According to r²SCAN, the (0 0 1) facet of Ge2 Pt3 Si2 (C2/m, No. 12) (d_slab = 5.0 Å) (remark: doubtful) has a density of states N(E) averaged over approximately EF ± 0.2 eV of 0.569 states/eV per atom.
At the r²SCAN level, S1 Sb1 Sc2 (R3m, No. 160) shows a density of states N(E) averaged over approximately EF ± 0.2 eV of 0.576 states/eV per atom and an average Fermi velocity of 3.395 10⁵ m/s.
At the N12 level, the (010) surface of Co6Ga5Al (Cmmm) (12.0 Å film) shows a density of states N(E) averaged over approximately EF ± 0.2 eV of 0.541 states/eV per atom.
At the r2SCAN+D3(BJ) level, the (10-10) facet of Mo3 Si2 V3 (R32, No. 155) (d_slab = 3.9 Å) shows a density of states N(E) averaged over approximately EF ± 0.2 eV of 0.963 states/eV per atom.
According to MS-B86bl, the (1 0 0) facet of In1 Mg7 Sn2 (I4/mmm, No. 139) (d_slab = 9.6 Å) has a density of states N(E) averaged over approximately EF ± 0.2 eV of 0.290 states/eV per atom.
According to HSE, Ga3 In1 N2 Sb2 (Cm, No. 8) has a density of states N(E) averaged over approximately EF ± 0.2 eV of 0.104 states/eV per atom.
At the GGA-PBEsol level, La1 Sc5 Zn4 (P4/mmm, No. 123) shows a density of states N(E) averaged over approximately EF ± 0.2 eV of 1.065 states/eV per atom.
According to HSE, the (010) surface of Hf5Zn (Cmmm) (12.9 Å film) has a density of states N(E) averaged over approximately EF ± 0.2 eV of 0.920 states/eV per atom.